Calculations on trigonal Ba<sub>3</sub>As<sub>2</sub>S<sub>8</sub> in P-3m1, #164 with SG4 yield an onset energy of strong light absorption (abs. coeff. 10/μm) of 2.985 eV, a reflectance at 589 nm of 22.31 %, a n at 589 nm of 2.784, an Im(ñ) at 589 nm of 0.120, a n at 193 nm of 2.143 and an Im(ñ) at 193 nm of 2.033.
Calculations on FeOsIn6 in Pmn21 with TM yield an onset energy of strong light absorption (abs. coeff. 10/μm) of 0.788 eV, a reflectance at 589 nm of 50.82 %, a n at 589 nm of 5.021, an Im(ñ) at 589 nm of 2.141, a n at 193 nm of 0.699 and an Im(ñ) at 193 nm of 2.377.
Calculations on monoclinic Bi<sub>3</sub>SbSeTe<sub>5</sub> in Pm, #6 with HSE06+D3 yield an onset energy of strong light absorption (abs. coeff. 10/μm) of 1.443 eV, a reflectance at 589 nm of 58.59 %, a n at 589 nm of 6.191, an Im(ñ) at 589 nm of 2.843, a n at 193 nm of 0.956 and an Im(ñ) at 193 nm of 1.354.
With HSE06, we obtain for monoclinic YBi<sub>3</sub>Mo<sub>4</sub>N<sub>12</sub> in C2, #5 an onset energy of strong light absorption (abs. coeff. 10/μm) of 2.445 eV, a reflectance at 589 nm of 31.54 %, a n at 589 nm of 3.547, an Im(ñ) at 589 nm of 0.221, a n at 193 nm of 2.275 and an Im(ñ) at 193 nm of 2.016.
With r²SCAN, we obtain for monoclinic B<sub>8</sub>C<sub>4</sub>SeS<sub>3</sub> in C2, #5 an onset energy of strong light absorption (abs. coeff. 10/μm) of 4.362 eV, a reflectance at 589 nm of 23.49 %, a n at 589 nm of 2.881, an Im(ñ) at 589 nm of 0.002, a n at 193 nm of 4.242 and an Im(ñ) at 193 nm of 1.915.
Calculations on Sr2Te3Se3 in Cm with PBEsol yield an onset energy of strong light absorption (abs. coeff. 10/μm) of 1.203 eV, a reflectance at 589 nm of 53.57 %, a n at 589 nm of 5.051, an Im(ñ) at 589 nm of 2.627, a n at 193 nm of 1.505 and an Im(ñ) at 193 nm of 1.747.
Calculations on orthorhombic BiGa<sub>2</sub>AlN<sub>4</sub> in Ama2, #40 with BEEF-vdW yield an onset energy of strong light absorption (abs. coeff. 10/μm) of 1.769 eV, a reflectance at 589 nm of 34.01 %, a n at 589 nm of 3.032, an Im(ñ) at 589 nm of 1.456, a n at 193 nm of 1.843 and an Im(ñ) at 193 nm of 1.731.
With r²SCAN, we obtain for monoclinic CoRhAs<sub>2</sub>P<sub>2</sub> in Pc, #7 an onset energy of strong light absorption (abs. coeff. 10/μm) of 1.105 eV, a reflectance at 589 nm of 47.70 %, a n at 589 nm of 4.937, a n at 193 nm of 1.516 and an Im(ñ) at 193 nm of 2.544.
With r2SCANh, we obtain for rhombohedral In<sub>3</sub>Ga<sub>3</sub>PAs<sub>5</sub> in R3, #146 an onset energy of strong light absorption (abs. coeff. 10/μm) of 2.420 eV, a reflectance at 589 nm of 31.91 %, a n at 589 nm of 3.577, an Im(ñ) at 589 nm of 0.254, a n at 193 nm of 1.658 and an Im(ñ) at 193 nm of 2.848.
With PBEsol, we obtain for monoclinic CuAg<sub>3</sub>Hg<sub>2</sub>Si<sub>2</sub>Se<sub>4</sub>Te<sub>4</sub> in C2, #5 an onset energy of strong light absorption (abs. coeff. 10/μm) of 1.340 eV, a reflectance at 589 nm of 34.79 %, a n at 589 nm of 3.252, an Im(ñ) at 589 nm of 1.367, a n at 193 nm of 1.688 and an Im(ñ) at 193 nm of 2.020.
With r²SCAN, we obtain for monoclinic Zn<sub>4</sub>Sn<sub>2</sub>SiGeN<sub>8</sub> in Pm, #6 an onset energy of strong light absorption (abs. coeff. 10/μm) of 3.392 eV, a reflectance at 589 nm of 18.86 %, a n at 589 nm of 2.515, an Im(ñ) at 589 nm of 0.204, a n at 193 nm of 2.518 and an Im(ñ) at 193 nm of 1.117.
With rMGGAC, we obtain for orthorhombic Cs<sub>2</sub>LiSb in Cmcm, #63 an onset energy of strong light absorption (abs. coeff. 10/μm) of 2.331 eV, a reflectance at 589 nm of 24.80 %, a n at 589 nm of 2.982, an Im(ñ) at 589 nm of 0.072, a n at 193 nm of 1.065 and an Im(ñ) at 193 nm of 0.949.
Calculations on rhombohedral HgSiO<sub>3</sub> in R-3c, #167 with M08-HX yield an onset energy of strong light absorption (abs. coeff. 10/μm) of 7.621 eV, a reflectance at 589 nm of 9.061 %, a n at 589 nm of 1.861, an Im(ñ) at 589 nm of 0.000, a n at 193 nm of 2.073 and an Im(ñ) at 193 nm of 0.003.
With MS1, we obtain for orthorhombic LaTaN<sub>2</sub>O in Fmmm, #69 an onset energy of strong light absorption (abs. coeff. 10/μm) of 1.690 eV, a reflectance at 589 nm of 31.73 %, a n at 589 nm of 3.371, an Im(ñ) at 589 nm of 0.803, a n at 193 nm of 2.240 and an Im(ñ) at 193 nm of 1.113.
With mTASK, we obtain for MgAl2GeN4 in Amm2 an onset energy of strong light absorption (abs. coeff. 10/μm) of 5.200 eV, a reflectance at 589 nm of 11.76 %, a n at 589 nm of 2.044, an Im(ñ) at 589 nm of 0.009, a n at 193 nm of 2.393 and an Im(ñ) at 193 nm of 0.307.
Calculations on trigonal Yb<sub>2</sub>O<sub>2</sub>S in P-3m1, #164 with PBEsol yield an onset energy of strong light absorption (abs. coeff. 10/μm) of 4.526 eV, a reflectance at 589 nm of 17.65 %, a n at 589 nm of 2.449, an Im(ñ) at 589 nm of 0.000, a n at 193 nm of 3.053 and an Im(ñ) at 193 nm of 1.245.
With HSEsol, we obtain for monoclinic ZrMo<sub>2</sub>O<sub>8</sub> in C2/m, #12 an onset energy of strong light absorption (abs. coeff. 10/μm) of 4.513 eV, a reflectance at 589 nm of 13.14 %, a n at 589 nm of 2.137, an Im(ñ) at 589 nm of 0.000, a n at 193 nm of 1.931 and an Im(ñ) at 193 nm of 1.065.
Calculations on monoclinic Mg<sub>5</sub>BeS<sub>3</sub>Te<sub>3</sub> in Cm, #8 with r²SCAN yield an onset energy of strong light absorption (abs. coeff. 10/μm) of 3.990 eV, a reflectance at 589 nm of 16.76 %, a n at 589 nm of 2.386, an Im(ñ) at 589 nm of 0.000, a n at 193 nm of 2.242 and an Im(ñ) at 193 nm of 2.025.
With HSE06, we obtain for cubic Ba<sub>3</sub>SiS<sub>5</sub> in P-43m, #215 an onset energy of strong light absorption (abs. coeff. 10/μm) of 4.377 eV, a reflectance at 589 nm of 12.69 %, a n at 589 nm of 2.107, an Im(ñ) at 589 nm of 0.000, a n at 193 nm of 2.820 and an Im(ñ) at 193 nm of 1.167.
Calculations on In4Al2P2Sb3As in Pm with TPSSh yield an onset energy of strong light absorption (abs. coeff. 10/μm) of 2.164 eV, a reflectance at 589 nm of 35.07 %, a n at 589 nm of 3.855, an Im(ñ) at 589 nm of 0.424, a n at 193 nm of 1.134 and an Im(ñ) at 193 nm of 2.546.
With HSE06, we obtain for monoclinic Zn<sub>2</sub>Y<sub>3</sub>InGe<sub>2</sub>N<sub>8</sub> in C2, #5 an onset energy of strong light absorption (abs. coeff. 10/μm) of 3.649 eV, a reflectance at 589 nm of 18.70 %, a n at 589 nm of 2.524, an Im(ñ) at 589 nm of 0.000, a n at 193 nm of 2.432 and an Im(ñ) at 193 nm of 1.667.
Calculations on Sn4Hg2S3Te3 in Pm with PBE0-1/3 yield an onset energy of strong light absorption (abs. coeff. 10/μm) of 2.337 eV, a reflectance at 589 nm of 41.87 %, a n at 589 nm of 4.666, an Im(ñ) at 589 nm of 0.063, a n at 193 nm of 1.317 and an Im(ñ) at 193 nm of 2.077.
Calculations on tetragonal SiGe<sub>3</sub>O<sub>8</sub> in P-4, #81 with r²SCAN yield an onset energy of strong light absorption (abs. coeff. 10/μm) of 5.724 eV, a reflectance at 589 nm of 5.452 %, a n at 589 nm of 1.609, an Im(ñ) at 589 nm of 0.000, a n at 193 nm of 1.928 and an Im(ñ) at 193 nm of 0.433.
With mTASK, we obtain for orthorhombic Zn<sub>2</sub>CdS<sub>2</sub>Se in Cmc2<sub>1</sub>, #36 an onset energy of strong light absorption (abs. coeff. 10/μm) of 4.699 eV, a reflectance at 589 nm of 14.40 %, a n at 589 nm of 2.223, an Im(ñ) at 589 nm of 0.000, a n at 193 nm of 2.728 and an Im(ñ) at 193 nm of 1.322.